Calculated properties

- monoclinic Cs1 F1 H1 (C2/m): DFT-PBEsol volume 22.8 Å^3/atom
- trigonal B2 Ba4 Br1 Cl1 O6 (P3m1): r2SCAN+D3(BJ)-ATM total (electronic + ionic) dielectric constant 8.6